α-vanadia in Pmmn, at a pressure of 5 GPa by PBE => enthalpy relative to the I4/mmm phase -254.3 meV/atom
Al2Cu in I4/mcm, at 9 GPa by EAM (force field) => enthalpy relative to the I4/mmm phase 85.66 meV/atom
stishovite (silicon(IV) oxide), at a pressure of 6 GPa by non-SCC DFTB (tight binding) => enthalpy relative to the I4/mmm phase -189.9 meV/atom